Simulation summary

CoPt3O6 in Cmmm, element: Co
functional: harmonic phonons (r2SCAN+U, with PBEsol+U's Born charges)
r2SCAN+U rms vibrational amplitude of Co per Cartesian direction at 0 K: 0.0438 angstrom
r2SCAN+U rms vibrational amplitude of Co per Cartesian direction at 298 K: 0.081 angstrom